NiSi(010) (clean surface, Pnma indexing, b = shortest axis), surface Ni atom (bonded to 4 Si, and to C and Al of the adsorbate; 0.3 Å above the adsorbate-free surface's top heavy atom) beside intact adsorbed AlMe3, surface concentration Γ = 0.89 nm⁻² by PBEsol ΔSCF on r2SCAN+rVV10 geometries (remark: its lab check passed, but had no case like this; the thin slab distorts; the surface is metastable, as it has a lower form; at best metastable, as a reacted form is lower) => nickel 2p3/2 core-electron binding energy shift (ΔCEBE) from the same level in the substrate -0.51 eV